With the filling of voids (a learned potential's choice of filling), we obtain for NaCu4S3 (R-3m) (element: Cu) a moles of Cu atoms taken up per mole of host formula units of 2.
Calculations on HfTa2C2 (R-3m) (element: Cu) with the filling of voids (the only filling that fitted) yield a moles of Cu atoms taken up per mole of host formula units of 1.